Within r²SCAN+rVV10, Hg2In4O2SeS4Cl2 in Pm, no. 6 is found to have a density of 5.53 g/cm³, an energy above competing phases of 43 meV/atom and a cohesive energy of 3.34 eV/atom. LiO2 in R-3m, no. 166 was studied in DFT (r2SCAN), where its density equals 2.40 g/cm³, its energy above competing phases equals 41 meV/atom, its cohesive energy equals 3.41 eV/atom and its states at Fermi level equals 0.27 per eV per atom. Within DFT (r2SCAN), FeCoB in P4/mbm, no. 127 is found to have a density of 7.84 g/cm³, a cohesive energy of 5.40 eV/atom and a states at Fermi level of 0.68 per eV per atom. Within r²SCAN+U, Cu2BeO2 in I4/mmm, no. 139 is found to have a density of 4.31 g/cm³ and an energy above competing phases of 96 meV/atom. LiMgTi2VC2O3 in R3m, no. 160 was studied in DFT (r2SCAN), where its density equals 4.40 g/cm³, its energy above competing phases equals 48 meV/atom, its cohesive energy equals 6.14 eV/atom and its states at Fermi level equals 0.15 per eV per atom. Within DFT (r2SCAN), Ru5Si3 in P4/mmm, no. 123 is found to have a density of 9.62 g/cm³, an energy above competing phases of 51 meV/atom, a cohesive energy of 6.13 eV/atom and a states at Fermi level of 0.69 per eV per atom. Within rev-vdW-DF2, Sn(NH3)BrCl in Cm is found to have a density of 3.30 g/cm³ and an energy above competing phases of -2 meV/atom. BaMgCdBiSb in P3m1 was studied in DFT (r2SCAN), where its density equals 6.00 g/cm³ and its cohesive energy equals 2.69 eV/atom. Au6Sn7Si3P12 in C2, no. 5 was studied in r²SCAN+rVV10, where its density equals 7.00 g/cm³, its energy above competing phases equals 44 meV/atom and its cohesive energy equals 3.82 eV/atom. Within DFT (r2SCAN), Cu12Be3Si4 in I-43d, no. 220 is found to have a density of 7.05 g/cm³, an energy above competing phases of 33 meV/atom, a cohesive energy of 4.10 eV/atom and a states at Fermi level of 0.16 per eV per atom. Within r²SCAN+U, Fe2PdF6 in P4_2/mnm, no. 136 is found to have a density of 4.78 g/cm³ and an energy above competing phases of 185 meV/atom. Within DFT (r2SCAN), calcite-type GaBO3 is found to have a density of 4.98 g/cm³, an energy above competing phases of -28 meV/atom and a cohesive energy of 5.85 eV/atom. 2H delafossite CuGaO2 was studied in DFT (r2SCAN), where its density equals 6.27 g/cm³ and its energy above competing phases equals -7 meV/atom. As measured, CuGaO2 (R-3m) has a density of 6.034 g/cm³ (X-ray). YTiRuO6 in P2_1/c, no. 14 was studied in DFT (r2SCAN), where its density equals 5.41 g/cm³, its energy above competing phases equals 7 meV/atom and its cohesive energy equals 6.23 eV/atom. Within r²SCAN+rVV10, Be2GeS4 in I-42m, no. 121 is found to have a density of 2.99 g/cm³, an energy above competing phases of 28 meV/atom and a cohesive energy of 4.30 eV/atom. Within r²SCAN+U, CuPdO2 in P4_2/mmc, no. 131 is found to have a density of 7.19 g/cm³ and an energy above competing phases of 28 meV/atom.